Simulation summary

crystal; symmetry; case; method; remark; result
amorphous indium gallium zinc oxide with an atomic ratio of In:Ga:Zn = 1:2:1; -; "O atom (bonded to 3 Ga; 2.82 Å from the defect) at interstitial H (charge +1; as a hydroxyl; nearest metals Ga at 2.4 Å, Ga at 2.4 Å, Ga at 2.7 Å, Ga at 2.8 Å and Ga at 3.2 Å)"; HSE06 on r2SCAN geometries; "such values missed their lab check; a learned potential made the glass; includes a lasting rearrangement of the glass"; ¹⁷O quadrupole coupling C_Q (eQV_zz/h) 5.11 MHz
F ligand detachment on Al-terminated Al3Ta(110) (Al(N(CH3)2)F → Al(N(CH3)2) + F, all species adsorbed); -; -; rev-vdW-DF2; -; "d_TS(Al-F), breaking bond 3.36 angstrom; modulus of the imaginary harmonic frequency of the transition structure on a rigid slab 97 cm⁻¹; net charge on the adsorbate at the saddle point (Bader partitioning) -1.17 e; ΔZPE‡ (forward) -0.02 eV"
Si(100)-(2×1), with one Cl on each dimer atom; -; etch step (*Si)2(*SiCl)Si• + SF4(g) → (*Si)2(*SiCl)SiF + SF3(g) (the dangling bond taking F from SF4), 1.18 nm² cell; transition-state theory on HSE06-D3(BJ)//r2SCAN+rVV10; "this method missed its lab check on barriers; semilocal DFT tends to lower or remove radicals' barriers"; "common logarithm of the reaction frequency per free site in s⁻¹ at 25 °C, gas supplied at 1 Torr 1.0; common logarithm of the reaction frequency per free site in s⁻¹ at 250 °C, gas supplied at 1 Torr 1.5; common logarithm of the reaction frequency per free site in s⁻¹ at 600 °C, gas supplied at 1 Torr 1.9; log10(k/s⁻¹) from the adsorbed state at 25 °C 10.1; log10(k/s⁻¹) from the adsorbed state at 250 °C 11.7"
As-terminated In0.5Ga0.5As(001)/Al2O3 heterostructure; -; "As atom (bonded to 1 Al at 2.43 Å, 1 Ga at 2.44 Å and 1 In at 2.61 Å; 4.5 Å from the defect's centre; 1.0 Å into the In0.5Ga0.5As from the interface) at an As dangling bond (backed by one Al, one Ga and one In) (charge -1; 0.8 Å into the In0.5Ga0.5As from the interface) in a stack"; r2SCAN ΔSCF on HSE06 geometries; "atoms' shifts narrowly missed their lab check; one small model of the interface; the alloy is an ordered stand-in"; E_B(As 3d, with defect) − E_B(As 3d, same atom without defect) -0.21 eV
the aqueous cleavage of the Nb-N bond of NbO(OH)2-NHNbO(OH)2 (a cluster model of the oxidised surface of a nitride of Nb) by HF2⁻; -; 3 further explicit waters, etchant at 1 mol/L, a path on which the metal first binds the new group; ωB97M-V/SMD//B3LYP-D4; "this method missed its lab check; the metal has fewer neighbors than in many solids, so may react far more easily than its film; the metal may hold too few waters; ωB97M-V's barriers on metals are below measured ones; forms with a further bridge, which can be much lower, were left out"; "gas-phase electronic contribution to ΔG‡ at 25 °C -44.6 kJ/mol; continuum solvation contribution to ΔG‡ at 25 °C 73.4 kJ/mol; contribution of the zero-point energy change to the free energy of activation at 25 °C 1.8 kJ/mol; thermal correction to ΔH‡ at 25 °C (ZPE not included) -3.4 kJ/mol; contribution of the entropy of activation to ΔG‡ at 25 °C (−TΔS‡) 8.3 kJ/mol"
a-InGaZnO4; -; "O atom (bonded to 1 In, 1 Ga and 1 Zn; to 2 In, 1 Ga and 1 Zn without the defect; 3.44 Å from the defect) at interstitial H (charge -1; as a hydroxyl; nearest metals Zn at 2.6 Å, Ga at 2.7 Å, In at 2.7 Å, Zn at 2.8 Å and Ga at 2.8 Å)"; HSE06 on r2SCAN geometries; "such values missed their lab check; a learned potential made the glass; metals trap two of the electrons, and in HSE06 such forms are almost never as stable as charge +1"; ¹⁷O quadrupole coupling C_Q (eQV_zz/h) 4.62 MHz
isolated neutral C–V diatomic system; -; lowest electronic state found, positive when V carries the partial positive charge; scalar-relativistic r2SCAN; -; "dipole moment function μ(R) at R = 0.8 Å 0.62 D; dipole moment function μ(R) at R = 0.9 Å 2.72 D; dipole moment function μ(R) at R = 1 Å 1.89 D; dipole moment function μ(R) at R = 1.1 Å 3.25 D; dipole moment function μ(R) at R = 1.2 Å 4.20 D; dipole moment function μ(R) at R = 1.3 Å 4.88 D"
the 180° domain wall on (100) in polar orthorhombic (Pca21) ZrO2; -; with the tetragonal pattern reversed and the polar layers in register; HSE06 on r2SCAN+rVV10 geometries; not checked against measurements; "areal energy density of the domain wall 288.8 mJ/m²; E_b for moving the whole wall by one step via oxygen crossing the cation plane 27.1 mJ/m²"
Y- and F-doped o-ZrO2 (Pca2₁), Y on 12.5% of cation sites and F on 6.25% of anion sites; -; stress-free, one Zr28Y4O60F4 SQS, homogeneous ferroelectric reversal, oxygen shifting across the cation planes via the Pbcm phase; HSE06 on r2SCAN+rVV10 geometries; -; calculated bandgap (at the transition state) 5.43 eV
amorphous indium gallium zinc oxide with an atomic ratio of In:Ga:Zn = 4:1:1; -; "In atom (neighbours O at 2.07, 2.17, 2.21 and 2.24 Å; nearest metal Zn at 2.91 Å; 2.64 Å from the defect) with the most spin in its sphere at an O vacancy (charge +1; the missing O was bonded to 3 In and 2 Zn; nearest metals In at 2.4 Å, Zn at 2.4 Å, In at 2.5 Å, Zn at 2.5 Å and In at 2.6 Å)"; LAK on r2SCAN geometries; "a learned potential made the glass; it may ionize in a larger cell; this form is never the stable one in HSE06"; "N_s↑ − N_s↓ in the atom's PAW sphere 0.129 electrons; p-projected spin density integrated over the atomic PAW sphere 0.071 electrons; d contribution to the atomic spin moment inside the PAW sphere -0.002 electrons"
reaction of IrH(CO)4(g) with 9/2 O3(g) to give Ir(s), 4 CO2(g), 9/2 O2(g) and 1/2 H2O(g); -; -; optB88-vdW//rev-vdW-DF2; this method missed its lab check, putting depositions too far uphill; "reaction energy (electronic) -17.41 eV; Gibbs free energy of reaction at 200 °C and 1 bar partial pressure of each gas -19.20 eV; Gibbs free energy of reaction at 300 °C and 1 bar partial pressure of each gas -19.61 eV; Gibbs free energy of reaction at 400 °C and 1 bar partial pressure of each gas -20.01 eV"
SiO2 (amorphous, dried, strained and exposed Si, free OH: 1.4/nm²); -; "N atom (in C3H8N; bonded to 2 C, and to Si of the surface) of reacted Zr(NEtMe)4 (split into C9H24N3Zr (on O and Si) and C3H8N (on Si)), surface concentration Γ = 0.69 nm⁻²"; HSE06 ΔSCF on r2SCAN+rVV10 geometries; "not checked against measurements; one small patch, and a learned potential made the glass; the surface is metastable, as it has a lower form; other products may be lower"; N 1s core-electron binding energy shift ΔCEBE relative to N with 2 C and Zr as bonded neighbours in Zr(NEtMe)4 vapour 0.62 eV
the aqueous cleavage of the B-F bond of [BF3-F]⁻ by water; -; 3 further explicit waters, in pure water, direct path with no adduct; ωB97M-V/SMD//B3LYP-D4; this method missed its lab check; "relative Gibbs energy of the pre-reactive complex (25 °C, separated reactants as zero) 18.3 kJ/mol; transition-state free energy relative to infinitely separated reactants at 25 °C (B–O bond forms as B–F bond breaks) 132.5 kJ/mol; relative free energy of the product complex (PC) at 25 °C, with the sum of the isolated reactants set to zero 41.0 kJ/mol"
Ru(0001) with 1 ML of H in fcc sites; -; "C atom (in C9H24NO3Si, which has no bond to the surface; bonded to 2 H and 2 C) of reacted (3-aminopropyl)triethoxysilane (turned into C9H24NO3Si (with H from the slab, with no bond to the surface)), surface concentration Γ = 0.63 nm⁻²"; r2SCAN+rVV10; other products may be lower; "d_min(C–H) 1.09 angstrom; largest bond length d(C–H) 1.10 angstrom; min. C-C bond distance 1.52 angstrom; max. C-C bond distance 1.54 angstrom; height along the surface normal, measured from the adsorbate-free slab's topmost heavy atom 4.3 angstrom"
the gas-phase dissociative electron attachment e⁻ + AlMe2Ph → AlMePh + CH3⁻; -; -; CCSD(T)//ωB97X-D3(BJ); not checked against measurements; thermodynamic energy threshold E_thr at 0 K 3.52 eV
wurtzite Al0.75Sc0.25N with 16.7% La on the cation sublattice; -; (0001) thin film under +3% biaxial strain, one quasirandom Al28Sc12La8N48 supercell; LDA; not checked against measurements; stiffened longitudinal acoustic velocity along c 7.09 km s⁻¹
interstitial S atom beneath the tetragonal MoSi2(112) surface with Si termination; -; 1.2 S/nm², most stable site at depth ≤ 2.15 Å; RPBE on rescaled rev-vdW-DF2 geometries; "the same calculation in rev-vdW-DF2 missed its lab check on pure metals; metastable, as a structure with a displaced host atom lies over 1 eV lower"; "absorption energy (S referenced to gas-phase H2S − H2, negative = exothermic) 4.21 eV; ΔE relative to on-surface S 5.15 eV"
hexagonal Hf5ZnSb3 (hafnium zinc antimonide); P6_3/mcm; r2SCAN-optimized geometry; PBEsol; -; "ρ₀λ product along a (constant mean free path approximation) 26.6 ×10⁻¹⁶ Ω m²; c-axis ρ₀λ figure of merit in the constant-mean-free-path approximation 21.3 ×10⁻¹⁶ Ω m²; resistivity × mean free path (constant MFP, based on direction-averaged conductivity) 24.6 ×10⁻¹⁶ Ω m²"
ZrSi2; Cmcm; (130) surface, outer planes as cut: Si/Zr/Si/Si at depths of 0.0/0.2/0.3/1.2 Å, axes: 3.7 × 14.8 × 3.7 Å; RPBE//rev-vdW-DF2; not checked against measurements; surface formation energy 1.35 J/m²
transition state for SiCl(CH3)3 + SiF(OSiH3)3 → SiF(CH3)3 + SiCl(OSiH3)3 in the gas phase; -; "singlet path; second reactant: a molecular model of a fluoride; surface modeled: silica"; ωB97X-D3(BJ); -; "Si-Cl distance (forming bond) 2.79 angstrom; MBO of the forming Si–Cl bond 0.27"
α-Co; -; point defect Ge_{Co}; RPBE; this method missed its lab check; "algebraically smallest eigenvalue of P_ij, the elastic dipole tensor (positive if the crystal expands) 2.7 eV; P_2, elastic dipole tensor eigenvalue with P_1 ≤ P_2 ≤ P_3 (positive for expansion) 2.7 eV; largest eigenvalue of the defect force-dipole tensor (positive when the defect expands the lattice) 2.8 eV"
SnHF2⁻(g) → SnHF(g) + F⁻(g); -; -; ωB97M-V//ωB97X-D3(BJ); not checked against measurements; dissociation energy D_0 3.15 eV
single Hf atom on free-standing ML 1H-WS2 with an in-plane S divacancy, both vacancies in the top face at adjacent sites; -; adsorption minimum, atom coming from beneath the sheet; r2SCAN+rVV10; -; "net Bader charge of Hf 1.34 e; μ_Hf (Hirshfeld) 1.30 μB; total spin moment M_tot 2 μB; distance of closest approach between Hf and S atoms 2.36 angstrom; distance of closest approach between Hf and W atoms 3.29 angstrom"
bare alpha-Al2O3(0001); -; reaction Al(HCOO)* + HCOOH(g) → Al(HCOO)2* + H* (on O) at a top Al atom (originally bonded to 3 O), periodic surface cell, 1.37 nm² in area; ωB97M-V//r2SCAN+rVV10; not checked against measurements; reaction energy of ligand uptake -3.52 eV